crystal, method, chemical potential for surface clearing [eV], separation from the nearest phase boundary [eV], E_seg [eV]
boron in silicon (001) strained by +3% and exposed to antimony at Δμ = −0.31 eV, VASP (PBE), -0.995, 0.58, 0.160